r²SCAN+rVV10 run on LiTaO₂ (space group R-3m, #166) finished: ρ = 9.78 g cm⁻³, formation energy with respect to competing phases = 259 meV atom⁻¹, atomization energy per atom = 6.29 eV/atom, DOS at EF = 0.19 per eV per atom
DFT-r2SCAN run on cesium hexafluorotantalate (space group R-3, #148) finished: ρ = 4.90 g cm⁻³, formation energy with respect to competing phases = -64 meV atom⁻¹, atomization energy per atom = 5.28 eV/atom
DFT-PBEsol run on LiPtGa (space group P-3m1, #164) finished: ρ = 10.88 g cm⁻³, formation energy with respect to competing phases = -15 meV atom⁻¹, DOS at EF = 0.29 per eV per atom
r²SCAN+U run on CrIr₂O₆ (space group P4₂/mnm, #136) finished: ρ = 9.49 g cm⁻³, formation energy with respect to competing phases = -10 meV atom⁻¹, DOS at EF = 0.24 per eV per atom
DFT-r2SCAN run on Fe₃Pd (space group Fm-3m, #225) finished: ρ = 8.83 g cm⁻³, atomization energy per atom = 4.51 eV/atom, DOS at EF = 0.62 per eV per atom
r²SCAN+rVV10 run on magnesium cyanamide (space group R-3m, #166) finished: ρ = 2.50 g cm⁻³, formation energy with respect to competing phases = -325 meV atom⁻¹, atomization energy per atom = 5.57 eV/atom
DFT-r2SCAN run on rhombohedral yttrium oxyfluoride finished: ρ = 5.23 g cm⁻³, formation energy with respect to competing phases = -27 meV atom⁻¹, atomization energy per atom = 6.81 eV/atom [measured: density 5.23 g/cm³ (rhombohedral, powder, X-ray density, X-ray diffraction)]
DFT-PBEsol run on V₅Si₂P₂ (space group Cmce, #64) finished: ρ = 5.37 g cm⁻³, formation energy with respect to competing phases = 113 meV atom⁻¹, DOS at EF = 1.08 per eV per atom
DFT-PBEsol run on HgIn (space group Pm-3m) finished: ρ = 10.71 g cm⁻³, DOS at EF = 0.47 per eV per atom
DFT-r2SCAN run on Li₃NiIr₅Zn (space group Cm, #8) finished: ρ = 13.89 g cm⁻³, DOS at EF = 0.432 per eV per atom
rev-vdW-DF2 run on SbTe₅ (space group P2/m, #10) finished: ρ = 6.57 g cm⁻³, formation energy with respect to competing phases = 42 meV atom⁻¹, DOS at EF = 0.51 per eV per atom
r²SCAN+rVV10 run on K₂PdV₂O₇ (space group C2/c, #15) finished: ρ = 3.59 g cm⁻³, formation energy with respect to competing phases = 38 meV atom⁻¹, atomization energy per atom = 5.20 eV/atom
r²SCAN+rVV10 run on GeBr2 (space group P21/m) finished: ρ = 3.75 g cm⁻³, atomization energy per atom = 2.89 eV/atom
DFT-r2SCAN run on Sr₃Ga₂Ge₄ (space group P31m, #157) finished: ρ = 5.08 g cm⁻³, formation energy with respect to competing phases = 22 meV atom⁻¹, atomization energy per atom = 3.55 eV/atom, DOS at EF = 0.33 per eV per atom
DFT-r2SCAN run on Rb₄SnO₄ (space group P2₁2₁2₁, #19) finished: ρ = 4.22 g cm⁻³, atomization energy per atom = 3.56 eV/atom
DFT-r2SCAN run on NaHf3Pt3CuSn2Sb2 (space group R3m) finished: ρ = 11.02 g cm⁻³, formation energy with respect to competing phases = -16 meV atom⁻¹, atomization energy per atom = 5.28 eV/atom